DFT results

formula	case	method	remark	harmonic wavenumber [cm-1]
bare Mo(110) surface	band of the B-F stretch of F bonded to B and Mo (one mode per cell) at the reacting site before the step F* + BF2* → BF3 (earlier: BF3 dissociates at its bond to F), 1.1 nm² supercell	PBEsol	such values missed their lab check in r2SCAN+rVV10	948
AlN(10-10) surface with each top-layer Al capped by one OH and each top-layer N by one H	band of the bend of NH bonded to three Al (the lower in wavenumber of 2 such; one mode per cell) at the reacting site before the step O-H* + HfCl4 → O-HfCl3* + HCl, 0.9 nm² supercell	rev-vdW-DF2	-	931